We ran MGGAC on TaMnIr2 (space group Pmmm) (at 8 GPa) (remark: not the ground state) and found that its magnetic moment is 0.0 μB per atom.
When ErTiSi (space group P4/nmm, #129) (biaxially strained by +2.4% in the (110) plane) is calculated with PBEsol (remark: doubtful: the cells may be in different spin or electronic states, so their differences needn't come from the stated change), the magnetic moment is 0.9 μB per atom.
When ZnCoS2 (space group P-4m2, #115) (at the lattice parameters of ZnCoSe2) is calculated with LDA, the magnetic moment is 0.0 μB per atom.
We ran HSE06 on MnIrPt6 (space group I4/mmm) (+2.4% biaxial strain in the (001) plane, other dimensions held) and found that its magnetic moment is 0.3 μB per atom.
We ran r2SCAN on Fe3PtPdNi7 (space group Pmmm, #47) and found that its magnetic moment is 1.3 μB per atom.
When Fe5Ga2Si (space group I4/mmm, #139) (biaxially strained by +1.5% in the (001) plane) is calculated with TM, the magnetic moment is 0.3 μB per atom.
We ran r2SCAN on RbFeGaF6 (space group P312, #149) (under +1.2% shear between [0001] and [1-100]) and found that its magnetic moment is 0.4 μB per atom.
When ScNb4Fe5 (space group P4/mmm, #123) is calculated with MS-B86bl, the magnetic moment is 0.3 μB per atom.
We ran v2-sregTM on FeNi5As (space group P4/mmm, #123) (under 7.5 GPa pressure) and found that its magnetic moment is 0.7 μB per atom.
When Pd3Pt2Fe3 (space group R-3m) is calculated with r2SCAN (remark: not the ground state), the magnetic moment is 1.4 μB per atom.
When MnI2 (space group C2/m, #12) is calculated with LDA, the magnetic moment is 0.0 μB per atom.
We ran PBEsol on Na2ScTiO4 (space group P2/m, #10) ((001) plane strained biaxially by +2.4%, remaining dimensions unchanged) and found that its magnetic moment is 0.1 μB per atom.
We ran vdW-DF2 on MnCo8 (space group I4/mmm, #139) and found that its magnetic moment is 1.7 μB per atom.
We ran PBEsol on GdO2 (space group Fm-3m, #225) and found that its magnetic moment is 2.0 μB per atom.
We ran PBEsol on MgCrSi4O10 (space group P4/ncc, #130) and found that its magnetic moment is 0.2 μB per atom.
We ran WC on Hf5TaVC3 (space group P3m1) (at 1.5 GPa) and found that its magnetic moment is 0.1 μB per atom.